Calculated properties

Formula	Symmetry	Theory	Result	observed
Cs2Cu2Te4Zr	C222	r2SCAN+rVV10 shifted to the HSE06 gap	refractive index extrapolated to infinite wavelength 2.57; electronic contribution to the dielectric constant 6.58; RI at 589 nm 2.91; zero-frequency electronic birefringence Δn(0) 0.142; double refraction for 589 nm light 0.227; E_onset (direct absorption, α = 1/μm) 2.33 eV	-
RbMn(CN)3	P21/c	r2SCAN shifted to the HSE06 gap	refractive index extrapolated to infinite wavelength 1.89; electronic contribution to the dielectric constant 3.56; RI at 589 nm 2.18; zero-frequency electronic birefringence Δn(0) 0.057; double refraction for 589 nm light 0.185; E_onset (direct absorption, α = 1/μm) 2.24 eV	-
Li3Ni2(CO3)4	P1	r2SCAN+U shifted to the HSE06 gap	refractive index extrapolated to infinite wavelength 1.80; electronic contribution to the dielectric constant 3.24; RI at 589 nm 1.96; zero-frequency electronic birefringence Δn(0) 0.561; double refraction for 589 nm light 0.949; E_onset (direct absorption, α = 1/μm) 1.65 eV	-
Li2O6PaU	R-3	r2SCAN shifted to the HSE06 gap	refractive index extrapolated to infinite wavelength 1.98; electronic contribution to the dielectric constant 3.90; RI at 589 nm 2.01; zero-frequency electronic birefringence Δn(0) 0.031; double refraction for 589 nm light 0.033; νd 39	-
F8Fe2Pb	I-42m	r2SCAN+U shifted to the HSE06 gap	refractive index extrapolated to infinite wavelength 1.68; electronic contribution to the dielectric constant 2.83; RI at 589 nm 1.72; zero-frequency electronic birefringence Δn(0) 0.012; double refraction for 589 nm light 0.012; νd 29	-
AgCl6NaTc	P-31c	r2SCAN shifted to the HSE06 gap	refractive index extrapolated to infinite wavelength 2.06; electronic contribution to the dielectric constant 4.25; RI at 589 nm 2.20; zero-frequency electronic birefringence Δn(0) 0.023; double refraction for 589 nm light 0.037; νd 8.0	-
IrSnTcTi	F-43m	r2SCAN shifted to the HSE06 gap	refractive index extrapolated to infinite wavelength 4.83; electronic contribution to the dielectric constant 23.3; RI at 589 nm 5.81; E_onset (direct absorption, α = 1/μm) 0.96 eV; calculated absorption threshold measured from the band-gap energy 0.17 eV; E_onset (direct absorption, α = 10/μm) 1.81 eV	-
GeI6Sr2	R-3m	r2SCAN+rVV10 shifted to the HSE06 gap	refractive index extrapolated to infinite wavelength 2.16; electronic contribution to the dielectric constant 4.68; RI at 589 nm 2.30; zero-frequency electronic birefringence Δn(0) 0.100; double refraction for 589 nm light 0.139; E_onset (direct absorption, α = 1/μm) 3.07 eV	-
Cd3Cl2O6Se2	C2/m	r2SCAN shifted to the HSE06 gap	refractive index extrapolated to infinite wavelength 1.88; electronic contribution to the dielectric constant 3.53; RI at 589 nm 1.92; zero-frequency electronic birefringence Δn(0) 0.092; double refraction for 589 nm light 0.099; νd 32	-
K2NpO6Tl	Fm-3m	r2SCAN shifted to the HSE06 gap	refractive index extrapolated to infinite wavelength 2.18; electronic contribution to the dielectric constant 4.74; RI at 589 nm 2.29; E_onset (direct absorption, α = 1/μm) 3.54 eV; calculated absorption threshold measured from the band-gap energy 0.92 eV; E_onset (direct absorption, α = 10/μm) 3.76 eV	-
Co2O9RhSr3	C2	r2SCAN+U shifted to the HSE06 gap	refractive index extrapolated to infinite wavelength 3.21; electronic contribution to the dielectric constant 10.3; RI at 589 nm 2.97; zero-frequency electronic birefringence Δn(0) 0.148; double refraction for 589 nm light 0.649; E_onset (direct absorption, α = 1/μm) 0.98 eV	-
hexagonal lithium phosphide	P63/mmc	r2SCAN shifted to the HSE06 gap	refractive index extrapolated to infinite wavelength 2.49; electronic contribution to the dielectric constant 6.19; RI at 589 nm 2.73; zero-frequency electronic birefringence Δn(0) 0.053; double refraction for 589 nm light 0.103; E_onset (direct absorption, α = 1/μm) 2.82 eV	-
potassium nitrite	P21/c	r2SCAN shifted to the HSE06 gap	refractive index extrapolated to infinite wavelength 1.50; electronic contribution to the dielectric constant 2.24; RI at 589 nm 1.51; zero-frequency electronic birefringence Δn(0) 0.255; double refraction for 589 nm light 0.273; νd 40	KNO2 (R-3m): refractive index = 1.4 (at 589 nm, along c)
hexagonal lanthanum chloride	-	r2SCAN+rVV10 shifted to the HSE06 gap	refractive index extrapolated to infinite wavelength 1.88; electronic contribution to the dielectric constant 3.53; RI at 589 nm 1.91; zero-frequency electronic birefringence Δn(0) 0.037; double refraction for 589 nm light 0.039; νd 39	refractive index = 1.9 (at 335 nm, at emission peak wavelength), electronic permittivity = 3.71 (hexagonal, single crystal, along c, IR reststrahlen reflection fit)
Cl11CsHg5	C2/m	r2SCAN+rVV10 shifted to the HSE06 gap	refractive index extrapolated to infinite wavelength 1.90; electronic contribution to the dielectric constant 3.61; RI at 589 nm 1.94; zero-frequency electronic birefringence Δn(0) 0.242; double refraction for 589 nm light 0.262; νd 29	-
MnO6TiV2	P1	r2SCAN+U shifted to the HSE06 gap	refractive index extrapolated to infinite wavelength 2.35; electronic contribution to the dielectric constant 5.51; RI at 589 nm 2.57; zero-frequency electronic birefringence Δn(0) 0.154; double refraction for 589 nm light 0.294; E_onset (direct absorption, α = 1/μm) 2.35 eV	-